First-principles data

| Compound | System | Method | Remark | Ta 4f BE shift vs. TaF5(g) (solid from EF, gas from E_vac) [eV] | Ta 4f core-level shift relative to the mean binding energy inside the electrode [eV] |
|---|---|---|---|---|---|
| m-HfO2(001) between two TaN(001) contacts | Ta atom (bonded to 6 N at 2.17 to 2.38 Å and 1 Ta at 2.82 Å; 4.3 Å into the electrode from the electrode's outer plane) in a stack | LAK ΔSCF on r²SCAN geometries | atoms' shifts narrowly missed their lab check; one small model of the interface; the stack has a lower, rebuilt form | -11.85 | 0.02 |